Computed values

1T-silicon ditelluride, Cl incorporated on the Te sublattice (ClTe), 1-in-18 replacement by r2SCAN+D3(BJ) -> substitutional energy -1.32 eV
Ni2PdAu3Zn6 [I4mm] by SevenNet-0 (machine-learned potential) -> formation enthalpy -0.30 eV atom⁻¹
Ag2CuSnSe4 [I-4], (100) surface, 8.8 Å film by r2SCAN+D3(BJ) -> D(E) averaged from about 0.2 eV below to about 0.2 eV above EF 0.499 states/eV per atom
Pd4AuIn [C2/m], (100) surface, 12.6 Å film by vdW-DF-C09 (remark: doubtful: it includes the strain energy of another functional's geometry) -> surface energy 1.99 J/m2
rhombohedral Ru5Co [R32, rhombohedral], (10-10) facet, 4.0 Å thick layer by PBEsol -> work function 4.55 eV
tetragonal Y5RhAu4 [P4/mmm, tetragonal], (1 1 0) facet, 10.0 Å thick layer by vdW-DF (remark: doubtful) -> D(E) averaged from about 0.2 eV below to about 0.2 eV above EF 0.741 states/eV per atom
rhombohedral Li2PbGeCl6 [R3, rhombohedral], neutral Ge antisite on the Cl site (GeCl) (site 2 of 2), 40-atom simulation cell, with respect to the elemental phases by LDA (remark: doubtful: it includes the strain energy of another functional's geometry) -> E_f 4.37 eV
Cr3Al [Pm-3n] by PBEsol -> D(E) averaged from about 0.4 eV below to about 0.4 eV above EF 0.651 states/eV per atom
orthorhombic TeSO4 [Ima2, orthorhombic], (1 0 0) facet, 9.9 Å thick layer by r2SCAN -> IP 6.60 eV
Pd2SnP [Pnma] by r2SCAN+SOC -> D(E) averaged from about 0.4 eV below to about 0.4 eV above EF 0.277 states/eV per atom
orthorhombic Cs2AgCuBrCl5 [Fmm2, orthorhombic] by r2SCAN -> reflectivity at 589 nm 12.09 %, n(589 nm) 1.215, extinction coefficient at 589 nm 0.789, n(193 nm) 1.978, extinction coefficient at 193 nm 0.308
hexagonal LuTeH [P-6m2, hexagonal] by r2SCAN+D3(BJ)-ATM+SOC -> V/N 18.0 Å^3/atom
cubic lithium iodide [Fm-3m, cubic], Se incorporated on the I sublattice (SeI), 1-in-27 replacement by AK13 -> net μ_spin per cell 1.001 μB, maximum local spin moment 0.370 μB
monoclinic Y8IrZn2 [C2/m, monoclinic] by vdW-DF3-opt1 (remark: doubtful: it includes the strain energy of another functional's geometry) -> formation enthalpy -0.31 eV atom⁻¹
hexagonal Y2Fe3Si [P63/mmc, hexagonal] by PET-OMat-S (machine-learned potential) -> incompressibility 79 GPa
monoclinic Ga7AlP2Sb6 [Cm, monoclinic], Sn incorporated on the Ga sublattice (SnGa) (site 4 of 7), 1-in-21 replacement by r2SCAN+D3(BJ)-ATM (remark: doubtful: the moment doesn't fit the electron count, so bands are partly filled on this k-mesh) -> net μ_spin per cell 0.750 μB, maximum local spin moment 0.101 μB